Calculated properties

r2SCAN+rVV10 gives CsRb3Te3S3 (No. 1) a volume of 35.1 Å³ per atom.